[harmonic transition-state theory on r²SCAN+rVV10//rev-vdW-DF2] F-transfer step from adsorbed CFC(O)O to the Rh(211) surface, CFC(O)O* → CC(O)O* + F* (remark: the same calculation in rev-vdW-DF2 missed its lab check on barriers; the slab's lower magnetic state isn't used): log10 of the forward rate constant in s⁻¹ at 200 °C = 6.6, log10 of the forward rate constant in s⁻¹ at 300 °C = 7.8, log10 of the forward rate constant in s⁻¹ at 400 °C = 8.7, log10 of the backward rate constant in site⁻¹ s⁻¹ at 300 °C and unit coverages = -3.2
[harmonic transition-state theory on rev-vdW-DF2] H₂* → 2 H* on Cl-precovered Mo(110) (8.9 Cl/nm²), slab cell with a surface area of 1.12 nm² (remark: this method missed its lab check on clean surfaces' barriers): log10 of the forward rate constant in s⁻¹ at 200 °C = 3.5, log10 of the forward rate constant in s⁻¹ at 300 °C = 4.4, log10 of the forward rate constant in s⁻¹ at 400 °C = 5.1, log10 of the unblocked reaction probability per gas-surface encounter at 300 °C (no blocking by the layer) = -6.7
[harmonic transition-state theory on r²SCAN+rVV10//rev-vdW-DF2] reaction MoO₂Cl₂* + H* → MoO₂Cl* + HCl* on Si-terminated tetragonal MoSi₂(112) (remark: the same calculation in rev-vdW-DF2 missed its lab check on barriers; a lower path, on which other bonds change too, may exist; only an estimate, as no saddle converged): log10 of the forward rate constant in s⁻¹ at 200 °C, per site at unit coverages = -8.6, log10 of the forward rate constant in s⁻¹ at 300 °C, per site at unit coverages = -4.7, log10 of the forward rate constant in s⁻¹ at 400 °C, per site at unit coverages = -2.0
[harmonic transition-state theory on optB88-vdW//rev-vdW-DF2] reaction H₂O* + I* → HI* + OH* on Si-terminated tetragonal WSi₂(112) (remark: the same calculation in rev-vdW-DF2 missed its lab check on barriers; a lower minimum lies just before the saddle): log10 of the forward rate constant in s⁻¹ at 200 °C, per site at unit coverages = 11.0, log10 of the forward rate constant in s⁻¹ at 300 °C, per site at unit coverages = 11.1, log10 of the forward rate constant in s⁻¹ at 400 °C, per site at unit coverages = 11.3